Q: What does HSE06 give for Sn(S) in galena (lead sulfide) [Fm-3m]?
A: The distance from the Sn atom to its nearest neighbour, S (charge +4) is 2.56 Å, the displacement of the Sn atom from the lattice site (charge +4) is 2.13 Å, the distance from the Sn atom to its nearest neighbour, Pb (charge -2) is 2.95 Å and the displacement of the Sn atom from the lattice site (charge -2) is 0.00 Å.

Q: What does HSE06 give for Sn(S) in ordered ZnSe0.25S0.75 [P-43m] (alloy with ordered site occupancies)?
A: The distance from the Sn atom to its nearest neighbour, S (charge +4) is 2.65 Å, the displacement of the Sn atom from the lattice site (charge +4) is 1.45 Å, the distance from the Sn atom to its nearest neighbour, Zn (charge +2) is 2.74 Å, the displacement of the Sn atom from the lattice site (charge +2) is 0.17 Å, the distance from the Sn atom to its nearest neighbour, Zn (charge +1) is 2.62 Å and the displacement of the Sn atom from the lattice site (charge +1) is 0.12 Å.